crystal; space group; case; method; remark; result
Zr2RuSi2; Immm; -1% uniaxial strain along [001]; r2SCAN+SOC; -; "electronic density of states near the Fermi level (within about 0.2 eV) 0.518 states/eV per atom; energy difference ΔE with respect to the unstrained lattice 1.512 meV atom⁻¹; applied uniaxial stress (σ > 0 for tension) -2.929 GPa"
Ti4Zr4BiSb3; Amm2; -; GGA-PBEsol; doubtful: the cell and its end members may not have kept one structure; mixing energy relative to TiZrBi and TiZrSb in the I4/mmm structure 3.126 meV atom⁻¹